First-principles data

When an oxygen divacancy (Va_O–Va_O) in alpha-alumina (R-3c, no. 167) (charge +1, spin 1/2, about Ci symmetry, nucleus: O with 4 Al at 1.85 to 2.00 Å, 1.95 Å from the atom with the most spin, mean of 2 alike) is calculated with PBEsol on HSE06 geometries, the isotropic part of the ¹⁷O hyperfine tensor is -19.2 MHz, the ¹⁷O anisotropic HFCC A_aniso (A∥ = A_iso + 2A_aniso) is -3.31 MHz, the ¹⁷O NQCC is 2.69 MHz and the Voronoi spin population of the atom is 0.023 electrons. When a P-on-Hf substitution (P_Hf) in m-hafnium oxide (charge 0, spin 1/2, about C1 symmetry, nucleus: O with 1 P at 1.57 Å and 2 Hf at 2.21 to 2.29 Å, 1.57 Å from the atom with the most spin) is calculated with PBEsol on HSE06 geometries (remark: this charge is never the stable one), the isotropic part of the ¹⁷O hyperfine tensor is -43.8 MHz, the ¹⁷O anisotropic HFCC A_aniso (A∥ = A_iso + 2A_aniso) is -13.8 MHz, the ¹⁷O NQCC is -5.54 MHz and the Voronoi spin population of the atom is 0.080 electrons. We ran r2SCAN on HSE06 geometries on interstitial Pt (Pt_i) in α-quartz silica (charge +1, spin 1/2, about C2 symmetry, nucleus: O with 2 Si at 1.61 to 1.62 Å, 3.28 Å from the atom with the most spin, mean of 2 alike) (remark: in a test radical the isotropic part was over 25% off the all-electron value) and found that its isotropic part of the ¹⁷O hyperfine tensor is -0.72 MHz and its ¹⁷O anisotropic HFCC A_aniso (A∥ = A_iso + 2A_aniso) is -0.46 MHz.